Formula	Space group	Theory	Elastic constant C44 [GPa]	Poisson's ratio (Hill average)	Longitudinal speed of sound in a polycrystal [km/s]	Transverse speed of sound in a polycrystal [km/s]	Elastic Debye temperature [K]
GaRhSr	No. 129	PET-MAD-S 1.6 (machine-learned potential)	26.01	0.185	3.566	2.217	252.1
Sn2BaTe3	No. 164	PET-OMat-S (machine-learned potential)	31.98	0.262	3.265	1.853	184.4
Ga2Cu2ScMg	No. 164	PET-OMat-S (machine-learned potential)	32.30	0.257	4.910	2.808	366.1
CuMgP	No. 186	PET-MAD-S 1.6+D3(BJ) (machine-learned potential)	50.01	0.302	5.849	3.114	426.2